Calculated properties

crystal; space group; theory; volume [Å³/atom]
KFe4(PO4)3; P21/c; r2SCAN+U; 12.8